Within r2SCAN+rVV10//rev-vdW-DF2, Ir(acac)3 adsorbed on Si-terminated IrSi(011) (axes b < a < c) (acac: acetylacetonate) (remark: the same calculation in rev-vdW-DF2 missed its lab check on binding energies) is found to have a harmonic free energy of adsorption at 10 Pa (200 °C) of -0.83 eV, a harmonic free energy of adsorption at 10 Pa (300 °C) of -0.48 eV and a harmonic free energy of adsorption at 10 Pa (400 °C) of -0.12 eV.
Within r2SCAN+rVV10//rev-vdW-DF2, Al(N(CH3)2)2Cp adsorbed on Al-terminated Al3Ti(110) (remark: the same calculation in rev-vdW-DF2 missed its lab check on binding energies) is found to have a harmonic free energy of adsorption at 10 Pa (200 °C) of -1.14 eV, a harmonic free energy of adsorption at 10 Pa (300 °C) of -0.80 eV and a harmonic free energy of adsorption at 10 Pa (400 °C) of -0.46 eV.